| Compound | System | Functional | Remark | Areal number density of film N to electrode Ti contacts [per nm²] | Minimum d(N–Ti) across the interface (film N, electrode Ti) [angstrom] | Average N(film)–Ti(electrode) contact distance [angstrom] | Areal number density of film Al to electrode Ti contacts [per nm²] | Minimum d(Al–Ti) across the interface (film Al, electrode Ti) [angstrom] | Average Al(film)–Ti(electrode) contact distance [angstrom] |
|---|---|---|---|---|---|---|---|---|---|
| capacitor at V = 0 (film: wurtzite AlN (0001), both electrodes: TiN (111) with Ti termination) | 8 cation planes thick, rock-salt TiN strained to fit the film, abrupt single-domain model, with 1/3 N added for each outermost cation at its top interface, polarized toward the top interface, at the interface that the polarization points away from | r²SCAN+rVV10 | not checked against measurements | 12.0 | 2.03 | 2.03 | 36.0 | 3.17 | 3.17 |